{"formula": "a-InGaZnO4 terminated by OH at an areal density of 6.9 nm⁻²", "case": "band of the O-H stretch of hydrogen-bonded OH bonded to Ga and In (one mode per cell) at the reacting site before the step O-AlCl2* + H2O → O-AlCl(OH)* + HCl (earlier: AlCl3 monomer binds at O-H and loses Cl as HCl), 1.2 nm² cell", "xc": "DFT (PBEsol)", "remark": "such values missed their lab check in r2SCAN+rVV10; one small patch, and a learned potential made the glass", "harmonic vibrational frequency [1/cm]": 3121}